Computed values

At the DFT-r2SCAN level, Co2TiGa in Fm-3m shows a mean phonon frequency ⟨ω⟩ for Co atoms of 209 cm-1, a mean phonon frequency ⟨ω⟩ for Ti atoms of 259 cm-1 and a mean phonon frequency ⟨ω⟩ for Ga atoms of 194 cm-1. According to DFT-r2SCAN, Mg2Al3CrS8 in R-3m (at 600 K) has a phonon frequency below which 50% of the heat is carried of 70 cm-1 and a phonon frequency below which 90% of the heat is carried of 220 cm-1. According to r2SCAN+U, Mn3CrO8 in P63mc has a single-axis rms displacement u_rms (Mn, 298 K) of 0.057 Å, a single-axis rms displacement u_rms (Cr, 298 K) of 0.059 Å and a single-axis rms displacement u_rms (O, 298 K) of 0.068 Å. According to DFT-HSE06, n-type carriers in matlockite-type neodymium oxide chloride has a peak thermoelectric power factor per relaxation time at 600 K for a thermopower magnitude of 100 μV/K or more of 8.6 ×10¹⁰ W/(m K² s).